First-principles data

Sc4BiSbN [Cmcm] by DFT-r2SCAN → avg. Bader vol. (Sc) 12.1 Å^3, avg. Bader vol. (Bi) 40.8 Å^3, avg. Bader vol. (Sb) 40.4 Å^3, avg. Bader vol. (N) 14.3 Å^3
AgSb [Cmcm, #63] by r2SCAN+rVV10 → lightness in the CIE L*a*b* color space 87, a* coordinate in CIELAB color space 0.00, colour coordinate b* 4, CIELAB chroma C* 4
Ga5RuSc [P4/mmm, #123] by DFT-r2SCAN (remark: metallic, and in good metals electrons carry most of the heat) → bulk/shear modulus ratio 2.07, longitudinal wave speed cL 4.96 km/s, sound velocity vT (shear mode) 2.69 km/s, mean sound speed 3.00 km/s, Debye temperature θD 348 K, minimum lattice thermal conductivity κ_min 0.87 W/(m K)
Er2Mn12P7 [P-6, #174] by DFT-r2SCAN → electronic density of states at the Fermi level N(EF) 0.54 per eV per atom
Ac3K3PaS8 [R-3m, #166] by r2SCAN+rVV10 → E_f -2.12 eV/atom
FeK3Np2O9 [P-3m1, #164] by DFT-HSE06 → theoretical Eg 3.25 eV
AgF6KNi2 [P4/mmm, #123] by DFT-HSE06 → largest magnitude of the magnetisation integrated over one Ni-centred atomic sphere 1.74 μB
Al3CoGe2Hf3 [P-62m, #189] by DFT-r2SCAN (remark: metallic, and in good metals electrons carry most of the heat) → bulk/shear modulus ratio 1.79, longitudinal wave speed cL 5.09 km/s, sound velocity vT (shear mode) 2.88 km/s, mean sound speed 3.20 km/s, Debye temperature θD 375 K, minimum lattice thermal conductivity κ_min 0.93 W/(m K)
Ba2TiSe3S [Immm] by DFT-HSE06 → theoretical direct gap Eg^dir 0.49 eV, theoretical electronic band gap Eg with SOC included 0.37 eV, theoretical direct band gap with SOC 0.37 eV
CaPt2AlSn [P4/nmm] by DFT-r2SCAN → 11 component of the elastic stiffness tensor in Voigt notation 113 GPa, 12 component of the elastic stiffness tensor in Voigt notation 76.3 GPa, 13 component of the elastic stiffness tensor in Voigt notation 105 GPa, 33 component of the elastic stiffness tensor in Voigt notation 161 GPa, 44 component of the elastic stiffness tensor in Voigt notation 35.1 GPa, 66 component of the elastic stiffness tensor in Voigt notation 6.1 GPa
O5Ti2V [Cmcm, #63] by r2SCAN+U → NN Ti–O separation 1.85 Å, NN V–O separation 1.98 Å
Tc2O3Cl4 [C2/m] by r2SCAN+rVV10 → mean Bader effective charge QB of Tc 2.15 e, mean Bader effective charge QB of O -0.88 e, mean Bader effective charge QB of Cl -0.42 e